Simulation summary

[revTPSS] Ca9SnGe2O3 in P-3m1 (remark: doubtful: it includes the strain energy of another functional's geometry): energy of mixing ΔE_mix (reference states: Ca3SnO and Ca3GeO, both in space group Pm-3m) = 2.872 meV/atom
[HSE06] Ca6SnGeO2 in Fm-3m (remark: doubtful: it includes the strain energy of another functional's geometry): energy of mixing ΔE_mix (reference states: Ca3SnO and Ca3GeO, both in space group Pm-3m) = 5.250 meV/atom